Computed values

Q: What does HSE06 give for GaAlSb2 in P3m1?
A: The mass per unit volume is 4.848 g/cm^3, the avg. NN distance r_NN is 2.662 angstrom, the lattice constant a is 4.339 angstrom, the unit-cell edge length c is 21.44 angstrom and the ⟨d⟩ from the Sb site to its 4 NNs is 2.665 angstrom.